Simulation summary

crystal; space group; system; functional; lowest optical-branch frequency at the BZ center (negative for an imaginary mode) [1/cm]
orthorhombic tin monosulfide; Pnma; +3% biaxial strain in the (001) plane, other dimensions held; HSE06; 29.21